First-principles data

Ga2Te2S, sheet, on the lattice of In2Te2S
functional: DFT (PBE)
remark: doubtful
N(E) within ~0.2 eV of EF: 0.487 states/eV per atom

ordered TiSi0.75Ge0.25 in P2/m, biaxial ε∥ = -1.2%, (001) plane
functional: revPBE
N(E) within ~0.2 eV of EF: 0.557 states/eV per atom
strain energy: 2.253 meV/atom
average of the two in-plane principal stresses (tension taken as positive): -2.018 GPa

Ru7Cu in P4/mmm
functional: WC
N(E) within ~0.2 eV of EF: 1.723 states/eV per atom

delta-tantalum nitride in Fm-3m
functional: DFT (PBE)
N(E) within ~0.2 eV of EF: 0.408 states/eV per atom

HfSi4Ge5 in Cm
functional: DFT (PBE)
N(E) within ~0.2 eV of EF: 0.138 states/eV per atom

AuCuSn8 in C222, +1% biaxial strain parallel to (001), zero out-of-plane strain
functional: DFT (PBE)
N(E) within ~0.2 eV of EF: 0.457 states/eV per atom
strain energy: 1.350 meV/atom

hafnium carbide in Fm-3m, with the lattice vectors of TaC
functional: DFT (PBEsol)
N(E) within ~0.2 eV of EF: 0.136 states/eV per atom
polycrystalline shear modulus in the Voigt-Reuss-Hill approximation: 245.4 GPa
Hill-averaged Young's modulus: 609.9 GPa
elastic stiffness coefficient c11: 865.9 GPa
elastic stiffness coefficient c12: 159.5 GPa
elastic stiffness coefficient c44: 191.6 GPa
expt.: unstrained HfC (B1 NaCl, Fm-3m): C11 500 GPa (298 K), C12 114 GPa (298 K), C44 180 GPa (298 K); unstrained HfC (Fm-3m): Young's modulus 464 GPa; unstrained HfC (rock salt, Fm-3m): shear modulus 179 GPa

AgZn3 in P-6m2, biaxial ε∥ = +3.6%, (0001) plane
functional: DFT (PBE)
remark: doubtful
N(E) within ~0.2 eV of EF: 0.259 states/eV per atom
average Fermi velocity: 10.48 10⁵ m/s
strain energy: 13.20 meV/atom
average of the two in-plane principal stresses (tension taken as positive): 3.655 GPa

FeCo2Pd in P4mm, +3.6% biaxial strain in the (110) plane
functional: DFT-LDA
N(E) within ~0.2 eV of EF: 0.920 states/eV per atom
average Fermi velocity: 3.232 10⁵ m/s
spin polarisation of the electronic states near the Fermi level: -59.95 %
max. atomic spin moment ms: 2.717 μ_B

Pd3Sn in Pmmn
functional: revPBE
N(E) within ~0.2 eV of EF: 0.376 states/eV per atom

palladium monosilicide in P2_13
functional: r²SCAN+rVV10
N(E) within ~0.2 eV of EF: 0.294 states/eV per atom

Ag4VO4 in I-4
functional: DFT (PBE)
remark: doubtful
N(E) within ~0.2 eV of EF: 0.196 states/eV per atom